DFT results

At the HSE06 level, chalcopyrite AGSe shows a calculated VBM–CBM gap of 1.4 eV. As measured, AgGaSe2 (I-42d) has a band gap of 1.83 eV.